DFT results

monoclinic hafnium dioxide, La<sub>Hf</sub>–C<sub>O</sub> center, global-minimum configuration found for each charge state by r²SCAN (remark: not checked against measurements) → relaxation volume (charge -1, Fermi level at the valence band top) 17.7 Å³, relaxation volume (charge -1, Fermi level at the conduction band bottom) 16.8 Å³, slope of the formation energy with tensile biaxial strain in the (001) plane (charge -1, Fermi level at the valence band top) -295 meV/%, slope of the formation energy with tensile strain under uniaxial stress along [100] (charge -1, Fermi level at the valence band top) -76 meV/%
4H-silicon carbide, C<sub>i</sub>–C<sub>Si</sub> center, global-minimum configuration found for each charge state by r²SCAN (remark: the spin is unsure; not checked against measurements) → relaxation volume (charge 0) 1.5 Å³, slope of the formation energy with tensile biaxial strain in the (001) plane (charge 0) -15 meV/%, slope of the formation energy with tensile strain under uniaxial stress along [100] (charge 0, minimum over orientations) -79 meV/%, slope of the formation energy with tensile strain under uniaxial stress along [100] (charge 0, maximum over orientations) 140 meV/%
MgO [Fm-3m], interstitial Au, in the lowest form on its migration path by HSE (remark: a rival form or path lies close; not checked against measurements) → relaxation volume (charge -1, Fermi level at the valence band top) 45.5 Å³, relaxation volume (charge -1, Fermi level at the conduction band bottom) 35.2 Å³
diamond cubic Si [Fd-3m], Au on Si's site next to interstitial O, in its lowest form at each charge by r²SCAN → relaxation volume (charge +1, Fermi level at the valence band top) 13.5 Å³, relaxation volume (charge +1, Fermi level at the conduction band bottom) 10.7 Å³, slope of the formation energy with tensile biaxial strain in the (001) plane (charge +1, Fermi level at the valence band top, minimum over orientations) -179 meV/%, slope of the formation energy with tensile biaxial strain in the (001) plane (charge +1, Fermi level at the valence band top, maximum over orientations) 48 meV/%, slope of the formation energy with tensile strain under uniaxial stress along [110] (charge +1, Fermi level at the valence band top, minimum over orientations) -149 meV/%, slope of the formation energy with tensile strain under uniaxial stress along [110] (charge +1, Fermi level at the valence band top, maximum over orientations) 69 meV/%
wurtzite gallium(III) nitride, S<sub>N</sub>–Fe<sub>Ga</sub> center, global-minimum configuration found for each charge state by HSE (remark: not checked against measurements) → relaxation volume (charge +1, Fermi level at the valence band top) 13.3 Å³, relaxation volume (charge +1, Fermi level at the conduction band bottom) 19.4 Å³, slope of the formation energy with tensile biaxial strain in the (001) plane (charge +1, Fermi level at the valence band top) -299 meV/%, slope of the formation energy with tensile strain under uniaxial stress along [100] (charge +1, Fermi level at the valence band top) -102 meV/%
HZO (HfZrO<sub>4</sub>) [Pc, no. 7], Y<sub>Hf</sub>–C<sub>O</sub> center, atomically ordered alloy, global-minimum geometry for each charge state q by HSE (remark: not checked against measurements) → relaxation volume (charge +1, Fermi level at the valence band top) 11.1 Å³, relaxation volume (charge +1, Fermi level at the conduction band bottom) 12.9 Å³, slope of the formation energy with tensile biaxial strain in the (001) plane (charge +1, Fermi level at the valence band top) -251 meV/%, slope of the formation energy with tensile strain under uniaxial stress along [100] (charge +1, Fermi level at the valence band top) -25 meV/%
α-aluminium oxide, Mg<sub>Al</sub>–C<sub>O</sub> center, global-minimum configuration found for each charge state by HSE (remark: not checked against measurements) → relaxation volume (charge 0) 9.5 Å³
α-quartz SiO2 [P3221], F on O's site next to Ge on Si's site, in its lowest form at each charge by r²SCAN (remark: not checked against measurements) → relaxation volume (charge +1, Fermi level at the valence band top) -1.0 Å³, relaxation volume (charge +1, Fermi level at the conduction band bottom) 13.9 Å³, slope of the formation energy with tensile biaxial strain in the (001) plane (charge +1, Fermi level at the valence band top) 12 meV/%, slope of the formation energy with tensile strain under uniaxial stress along [100] (charge +1, Fermi level at the valence band top, minimum over orientations) -7 meV/%, slope of the formation energy with tensile strain under uniaxial stress along [100] (charge +1, Fermi level at the valence band top, maximum over orientations) 15 meV/%
wurtzite aluminum nitride, Hf<sub>Al</sub>–Ga<sub>Al</sub> center, global-minimum configuration found for each charge state by DD-r2SCAN (remark: not checked against measurements) → relaxation volume (charge 0) 11.4 Å³, slope of the formation energy with tensile biaxial strain in the (001) plane (charge 0) -245 meV/%, slope of the formation energy with tensile strain under uniaxial stress along [100] (charge 0, minimum over orientations) -92 meV/%, slope of the formation energy with tensile strain under uniaxial stress along [100] (charge 0, maximum over orientations) -78 meV/%
cassiterite (stannic oxide), Pt<sub>Sn</sub>, global-minimum configuration found for each charge state by HSE (remark: not checked against measurements) → relaxation volume (charge 0) -3.9 Å³, slope of the formation energy with tensile biaxial strain in the (001) plane (charge 0) 73 meV/%, slope of the formation energy with tensile strain under uniaxial stress along [100] (charge 0) 15 meV/%
monoclinic zirconium oxide, Ti<sub>Zr</sub>–La<sub>Zr</sub> center, global-minimum configuration found for each charge state by DD-r2SCAN (remark: not checked against measurements) → relaxation volume (charge -1, Fermi level at the valence band top) 11.7 Å³, relaxation volume (charge -1, Fermi level at the conduction band bottom) 11.4 Å³, slope of the formation energy with tensile biaxial strain in the (001) plane (charge -1, Fermi level at the valence band top) -111 meV/%, slope of the formation energy with tensile strain under uniaxial stress along [100] (charge -1, Fermi level at the valence band top) -97 meV/%